Simulation summary

an isolated Ni adatom on Ni(111) biaxially compressed by 3% was studied in RPBE, where its distance to the nearest Ni atom (at the easiest hop's saddle) equals 2.27 Å, its height above the clean surface's outermost atom (at the easiest hop's saddle) equals 1.82 Å, its Bader charge (at the easiest hop's saddle) equals 0.11 e and its magnitude of its Hirshfeld spin moment (at the easiest hop's saddle) equals 0.89 μB.